Simulation summary

Task: estimate the GGA-PBEsol result for monoclinic Mg2SnCdTe4 (C2/m, No. 12).
Answer: volume 27.5 Å³/atom